IrNb4Ti5 (space group P4/mmm)
functional: PET-OMAD-S (machine-learned potential)
volume: 16 Å³/atom